First-principles data

Formula  Symmetry  Functional  Remark  Calculated band gap [eV]  expt.
ε-FeSi  P213  HSE06  doubtful: the step to a band edge, which was taken from another method's bands, may not hold here  1.4  band gap = 0.06 eV (ε, B20)